Calculated properties

According to r2SCAN meta-GGA, CuIr2Sc3 (P4/mmm) has a density of states within about 0.4 eV of the Fermi energy of 0.441 states/eV per atom. According to PET-OMAD-S (machine-learned potential), InAu4Sc2Mg (11-20) (R-3m) (7.0 Å film) has an E_surf of 1.08 J m-2. According to HSE06 hybrid DFT, Pd3S (Cmcm) has a density of states within about 0.2 eV of the Fermi energy of 0.213 states/eV per atom. According to HSE12s+SOC, Heusler AlNi2Hf (1 1 0) (6.4 Å film) has a density of states within about 0.2 eV of the Fermi energy of 0.374 states/eV per atom. According to r2SCAN meta-GGA, Ti3Sb (1 1 1) (Pm-3m) (11.8 Å film) (remark: doubtful: it includes the strain energy of another functional's geometry) has an E_surf of 1.40 J m-2. According to DFT-LDA, Zn3TiZr2 (1 0 1) (P4/mmm) (12.2 Å film) has a density of states within about 0.2 eV of the Fermi energy of 0.965 states/eV per atom. At the DFT (PBEsol) level, SnAlScZnN4 (Pm) shows an average bond length from Sc to its 4 closest atoms of 2.091 angstrom and an average bond length from Al to its 4 closest atoms of 1.928 angstrom. According to BLYP, YAlGeO5 (Pbam) (remark: doubtful: it includes the strain energy of another functional's geometry) has an E_form of -2.86 eV per atom. According to PET-OMat-S+D3(BJ) (machine-learned potential), Hf2TiS3Se3 (R3) has an E_form of -1.42 eV per atom. According to DFT (PBEsol), Ge on the Sb site in Pb2K2AsSb (P3m1) (1 in 4) has an energy of substitution of 0.87 eV. According to DFT (PBEsol), Ir6ZrHfB (F-43m) has an E_form of -0.84 eV per atom. At the DFT (PBEsol) level, Fe on the Ga site (next to 1 In, 1 S and 2 Se) in a sheet of Ga3InSe3S (1 in 12) shows an E_vac − E_CBM of 4.85 eV.